| compound | method | remark | thermochemical threshold Eth(0 K) [eV] |
|---|---|---|---|
| the gas-phase dissociative ionization e⁻ + SeCl(SH) → SeCl⁺ + SH + 2 e⁻ | PBE0-D3(BJ)//ωB97X-D3(BJ) | not checked against measurements | 11.72 |
| neutral loss of NH₂ on electron ionization of gaseous HfCl₂(NH₂) (products: HfCl₂⁺ + NH₂ + 2 e⁻) | CCSD(T)//ωB97X-D3(BJ) | not checked against measurements | 12.09 |